Zn3BeSe4 in P-43m by HISS (remark: doubtful: it includes the strain energy of another functional's geometry) => ZnSe–BeSe mixing energy (F-43m endmembers as reference) 19.23 meV atom⁻¹